DFT results

- HgTe (P3221): DFT-PBE conduction-band effective mass 0.51 mₑ [measured: HgTe (F-43m): electron mass 0.029 m_e (2e+15 carriers per cm³, bulk)]
- cubic SrTiO3 (Pm-3m), -1% biaxial strain in the (111) plane: PET-MAD-S 1.6 (machine-learned potential) strain energy 2.779 meV/atom, average in-plane stress (σxx + σyy)/2 (tensile > 0) -3.780 GPa